Computed values

BaMg2Si2O7 (C2/c) by r2SCAN+D3(BJ)-ATM+SOC (remark: doubtful) => hole mass (harmonic mean over directions) 6.225 m_e